Calculated properties

| Formula | Symmetry | System | Method | Remark | Energy per atom referenced to the P4/mmm structure [meV/atom] |
|---|---|---|---|---|---|
| TiSnBa2O6 | P4/mmm | initialized in orthorhombic Pmm2 | rigid-ion Morse (force field) | - | 0.00 |
| NiCo | Pm-3m | - | r2SCAN+SOC | doubtful: it includes the strain energy of another functional's geometry | 146.3 |